Simulation summary

(001) face of silicon (2×1 structure, rest of the surface covered with H), band of the twist of GeH2 bonded to two Si (mixed with the wag of GeH2 bonded to two Si; one mode per cell) at the reacting site before the step Cl* + H* → HCl(g) (with one atom from each of two neighbouring top atoms that aren't dimerised (GeH-Cl and GeH-H); each site atom also has an outer H), cell covering 2.4 square nanometres by r2SCAN+rVV10 -> vibrational frequency in the harmonic approximation 571 cm⁻¹, harmonic wavenumber with deuterium substituted for hydrogen 405 cm⁻¹
alpha-quartz SiO2 (P3221), C on O's site next to Sn on Si's site, charge -1, C1 symmetry, local vibrational mode: the only one, mainly a stretch of Si-C, in a phonon gap by PBEsol at r2SCAN's lattice (remark: its lab check passed, but had no case like this) -> vibrational frequency in the harmonic approximation 914 cm⁻¹
monoclinic HfO2 (No. 14), v(Hf)–H(i) complex, charge -1, at a 3-fold site of O, C1 symmetry, local vibrational mode: the 3rd highest of 3, shared by the defect's O and H by RPBE at r2SCAN's lattice (remark: its lab check passed, but had no case like this; the structure may be metastable in r2SCAN; the structure changed as it relaxed) -> vibrational frequency in the harmonic approximation 857 cm⁻¹